Computed values

| Compound | System | Functional | Remark | (+1/0) charge transition level above the a-Hf0.5Zr0.5O2 VBM [eV] | Ec − E(+1/0), amorphous Hf0.5Zr0.5O2 [eV] | (+1/0) charge transition level above the a-SiO2 VBM [eV] | Ec − E(+1/0), amorphous SiO2 [eV] |
|---|---|---|---|---|---|---|---|
| interstitial O near the a-Hf0.5Zr0.5O2/a-SiO2 interface | 1.2 Å into the amorphous Hf0.5Zr0.5O2 from interface 1, bonded to 3 Zr at charge +1, bonded to 3 Zr at charge -2 | HSE06 | one site in one model; the glass itself may hold the carrier; includes a wider rearrangement of the stack; the defect moves or rebonds away from this site; not converged with the cell's size; this method missed its lab check | 0.09 | 5.22 | 0.85 | 6.62 |